Computed values

formula, theory, remark, formation energy of the W vacancy [eV], formation energy of the W self-interstitial [eV]
diffusion of W atoms in bulk W, DFT (PBEsol), the same calculation in r2SCAN missed its lab check, 3.39, 10.66